PBE+D3(BJ) run on TaMoS2Se2 in #160 finished: lattice constant a = 3.294 Å, lattice constant c = 36.30 Å